Simulation summary

Ca₄Ru₆O₁₉ (space group I23, #197), without spin polarization by DFT-r2SCAN => ρ 4.88 g/cm3, cohesive energy (E_coh) 5.12 eV atom⁻¹, density of states at the Fermi level 0.697 per eV per atom
TlBi₁₆Mg₇O₄₈ (space group Fmmm, #69) by DFT-PBEsol => ρ 7.93 g/cm3, energy above the lowest-energy combination of other phases 40 meV atom⁻¹, density of states at the Fermi level 0.03 per eV per atom
CrVO4-type titanium(III) phosphate by r2SCAN+U => ρ 3.50 g/cm3, energy above the lowest-energy combination of other phases -45 meV atom⁻¹
Pt3VC32S16F48 (space group P-1) by r2SCAN+D4 => ρ 2.82 g/cm3, energy above the lowest-energy combination of other phases 210 meV atom⁻¹
Rb7NbAs4 (space group Pmn21) by r2SCAN+rVV10 => ρ 3.87 g/cm3, energy above the lowest-energy combination of other phases -28 meV atom⁻¹, cohesive energy (E_coh) 2.67 eV atom⁻¹
BaAu₁₂ (space group I4/mmm, #139) by DFT-r2SCAN => ρ 16.18 g/cm3, energy above the lowest-energy combination of other phases 14 meV atom⁻¹, cohesive energy (E_coh) 3.50 eV atom⁻¹, density of states at the Fermi level 0.21 per eV per atom
CaCdO₂ (space group R3̄m, #166) by DFT-r2SCAN => ρ 5.75 g/cm3, energy above the lowest-energy combination of other phases 1 meV atom⁻¹, cohesive energy (E_coh) 4.46 eV atom⁻¹
CrPd₁₆Si₁₅ (space group Cm, #8) by DFT-r2SCAN => ρ 7.63 g/cm3, energy above the lowest-energy combination of other phases 57 meV atom⁻¹, cohesive energy (E_coh) 4.83 eV atom⁻¹, density of states at the Fermi level 0.24 per eV per atom
Ba₇VW₈O₃₂ (space group P1, #1) by B3LYP => ρ 6.05 g/cm3, energy above the lowest-energy combination of other phases 37 meV atom⁻¹
AgAuTe (space group C2/m) by DFT-r2SCAN => ρ 9.32 g/cm3, energy above the lowest-energy combination of other phases 2 meV atom⁻¹, cohesive energy (E_coh) 2.94 eV atom⁻¹, density of states at the Fermi level 0.08 per eV per atom
Fe2P-type Pt2Ge (space group P-62m), no spin by DFT-r2SCAN => ρ 16.55 g/cm3, cohesive energy (E_coh) 5.44 eV atom⁻¹, density of states at the Fermi level 0.19 per eV per atom
rhombohedral aluminium carbide by DFT-r2SCAN => ρ 2.98 g/cm3, energy above the lowest-energy combination of other phases -220 meV atom⁻¹, cohesive energy (E_coh) 5.54 eV atom⁻¹; vs expt.: density 2.99 g/cm³ (hexagonal)
Ti₁₂Ni₄CdAl₈C₄ (space group F4̄3m, #216), without spin polarization by DFT-r2SCAN => ρ 5.07 g/cm3, cohesive energy (E_coh) 5.21 eV atom⁻¹, density of states at the Fermi level 0.68 per eV per atom
Mg₄Hg₃Sn (space group P4/mmm, #123) by DFT-r2SCAN => ρ 7.96 g/cm3, energy above the lowest-energy combination of other phases 33 meV atom⁻¹, cohesive energy (E_coh) 1.62 eV atom⁻¹, density of states at the Fermi level 0.32 per eV per atom
Co₂AsTe₂ (space group P6₃/mmc, #194) by DFT-PBEsol => ρ 8.15 g/cm3, energy above the lowest-energy combination of other phases 29 meV atom⁻¹, density of states at the Fermi level 0.48 per eV per atom
Ba₃La₈CuF₃₂ (space group Cm, #8) by DFT-PBEsol => ρ 5.35 g/cm3, energy above the lowest-energy combination of other phases 75 meV atom⁻¹